Calculated properties

crystal  space group  system  experiment  method  remark  surface energy [J/m²]
YPd2Sb2  P4/nmm  (100) surface, 6.7 Å film  -  r2SCAN+rVV10  doubtful: it includes the strain energy of another functional's geometry  0.95
ordered Hg0.75Zn0.25Se0.5Te0.5 (010)  #8  6.6-Å-thick slab  -  WC  doubtful: it includes the strain energy of another functional's geometry  0.30
Ba2Ca5 (100)  #12  19.7-Å-thick slab  -  DFT-PBEsol  -  0.47
Fe2CoPd (110)  #123  5.7-Å-thick slab  -  EAM (force field)  -  1.74
PdSn4  Ccce  (001) surface, 6.4 Å film  -  vdW-DF-cx  doubtful: it includes the strain energy of another functional's geometry  0.89
TaInSe2 (11-20)  #187  6.8-Å-thick slab  -  PET-OMAD-S (machine-learned potential)  -  0.90
CoPdNi (11-20)  #156  6.5-Å-thick slab  -  DFT-PBEsol  -  2.17
ordered Li2S0.5Se0.5 (11-20)  #166  4.2-Å-thick slab  -  DFT (LDA)  doubtful: it includes the strain energy of another functional's geometry  0.52
In3Ga2AsSb4  R3m  (11-20) surface, 4.5 Å film  -  DFT-PBE  -  0.30
alpha-Ga2O3 (0001)  #167  9.0-Å-thick slab  -  r2SCAN+D3(BJ)  doubtful: it includes the strain energy of another functional's geometry  1.73
TiTaCo2Si2 (100)  #31  5.5-Å-thick slab  -  DFT-PBE  doubtful: it includes the strain energy of another functional's geometry  2.75
ordered Zn0.5Hg0.5S0.5Se0.5 (11-20)  #156  8.3-Å-thick slab  -  Stillinger-Weber (force field)  -  0.79
zinc-blende CdS (110)  #216  16.8-Å-thick slab  -  DFT (LDA)  -  0.60
NbP (110)  #109  8.2-Å-thick slab  -  DFT-PBEsol  -  2.49
ordered SnSe0.5Te0.5 (11-20)  #166  4.3-Å-thick slab  -  revPBE  doubtful: it includes the strain energy of another functional's geometry  0.06
AlCu (100)  #12  17.3-Å-thick slab  -  DFT (LDA)  doubtful: it includes the strain energy of another functional's geometry  1.21
Ruddlesden-Popper Sr2MnO4 (001)  -  6.3-Å-thick slab  -  AM05  not the ground state; doubtful: it includes the strain energy of another functional's geometry  0.63
LaRu2P2 (100)  #139  8.1-Å-thick slab  -  DFT (LDA)  doubtful: it includes the strain energy of another functional's geometry  1.94
Zr2CSe (11-20)  #166  3.5-Å-thick slab  -  PET-MAD-S 1.6 (machine-learned potential)  -  1.71
9R Li (11-20)  #166  7.7-Å-thick slab  -  DFT-r2SCAN  doubtful: it includes the strain energy of another functional's geometry  0.47
AuSb2 (001)  #205  13.3-Å-thick slab  -  DFT-r2SCAN  doubtful: it includes the strain energy of another functional's geometry  0.39
rock-salt InP  Fm-3m  (110) surface, 3.9 Å film  InP (F-43m): surface energy 0.86 J/m² ((110) face, fracture surface energy)  rSCAN  doubtful: it includes the strain energy of another functional's geometry  0.53
SrFCl  P63/mmc  (11-20) surface, 4.1 Å film  -  SevenNet-0 (machine-learned potential)  -  0.40
β-Co (111)  -  4.0-Å-thick slab  Co (Fm-3m): mean surface energy 1.95 J/m² (solid-vapour, near melting point)  LDA (VWN)  doubtful: it includes the strain energy of another functional's geometry  2.62
face-centered cubic Au (110)  -  7.2-Å-thick slab  Au (fcc, Fm-3m): mean surface energy 1.4 J/m² (solid surface tension)  r2SCAN+SOC  doubtful: it includes the strain energy of another functional's geometry  1.12
hcp Rh  P63/mmc  (10-11) surface, 6.2 Å film  -  optB88-vdW  doubtful: it includes the strain energy of another functional's geometry  2.33
ordered Ga0.5Al0.5P0.5Sb0.5 (11-20)  #160  6.1-Å-thick slab  -  PET-MAD-S 1.6 (machine-learned potential)  -  0.70
ordered AlP0.5As0.5 (11-20)  #156  7.9-Å-thick slab  -  DFT-PBEsol  -  0.79
AgTlTe (010)  #62  9.9-Å-thick slab  -  DFT-r2SCAN  doubtful: it includes the strain energy of another functional's geometry  0.28
Hg5Se2Te3  Imm2  (100) surface, 9.2 Å film  -  PET-OMat-S (machine-learned potential)  -  0.09
Mn2CdSi (110)  #123  3.9-Å-thick slab  -  DFT (LDA)  doubtful: it includes the strain energy of another functional's geometry  1.59
ordered Ga0.5Al0.5As (11-20)  #156  12.0-Å-thick slab  -  r2SCAN+D4  -  0.83